LiBaDyTe₃ (Cmcm); r2SCAN+rVV10; electron band mass 0.43 m0
LiLaAmSbO₆ (P-1); r2SCAN; electron band mass 6.30 m0
RbFeTe₂ (C2/c); r2SCAN+rVV10; electron band mass 2.70 m0
Ba₃ThF₁₀ (Cmcm); r2SCAN; electron band mass 2.30 m0